Calculated properties

r2SCAN+rVV10 run on single Y atom on unsupported 1H-phase WS₂ monolayer with one substitutional O at an upper-face S site, at the transition state for passing through finished: shortest Y-S distance = 2.62 Å, deformation energy of the sheet = 9.99 eV
PBEsol on r2SCAN geometries run on interstitial Y atom in Si-rich hydrogenated amorphous silicon nitride (a-SiN:H) containing 13 at.% H, Fermi level at mid-gap (remark: not checked against measurements; the glass is a bond-switching model) finished: most stable charge state = 1 e